We ran r2SCAN on the (010) facet of Sr₂Pt₂InSn₃ (Cm) (d_slab = 4.4 Å) (remark: doubtful) and found that its density of states N(E) averaged over approximately EF ± 0.2 eV is 0.515 states/eV per atom.
We ran r2SCAN on CoBiAsO₅ (P1̄) and found that its theoretical largest Eg near the Fermi energy is 1.586 eV and its theoretical energy gap between occupied and unoccupied states is 1.586 eV.
We ran HSE06 on tin at the lead position in PbTiO₃ (P2₁/m) (1 out of 6) and found that its theoretical largest Eg near the Fermi energy is 3.471 eV and its theoretical energy gap between occupied and unoccupied states is 3.471 eV.
When the (100) facet of ordered In₀.₅Al₀.₅S (C2) (d_slab = 5.0 Å) is calculated with HSE06+BSE, the exciton binding energy (lowest direct state) is 1.312 eV and the energy of the first bright exciton is 2.349 eV.
When a (001)-oriented slab of RhAsTe (~12 Å thick, outermost As replaced by Bi) is calculated with HSE06, the ionization potential (IP) is 4.73 eV.
We ran HSE06 on Co2Pt (I4/mmm) and found that its magnetic moment per atom is 1.47 μ_B/atom.
When a neutral Ca vacancy in Ca2Ag4ZnGa3 (P-4m2) (30-atom cell) is calculated with HISS, the density of states N(E) averaged over approximately EF ± 0.4 eV is 0.378 states/eV per atom.
When RuCoGa₂ (Fm3̄m) is calculated with r2SCAN, the cell parameter a is 5.859 angstrom, the crystallographic density Dx is 9.891 g/cm^3, the mean NN distance is 2.537 angstrom and the shortest interatomic distance d_min is 2.537 angstrom.
We ran r2SCAN on the (010) surface of TaAu5 (Amm2) (4.2 Å film) and found that its work function is 4.86 eV.
We ran LDA on the (110) facet of Co₃Cu₂Al₈ (Cmmm) (d_slab = 13.1 Å) (remark: doubtful: it includes the strain energy of another functional's geometry) and found that its γ_surf is 1.60 J/m^2.
When a neutral missing iron atom in BaFe₂Al₉ (P6/mmm) (cell size N_atoms = 24) is calculated with r2SCAN, the density of states N(E) averaged over approximately EF ± 0.4 eV is 0.392 states/eV per atom.
When a (100)-oriented slab of TlHBr₂ (~7 Å thick, indexed on the ordered crystal's axes) is calculated with PBEsol, the theoretical E_gap is 2.72 eV.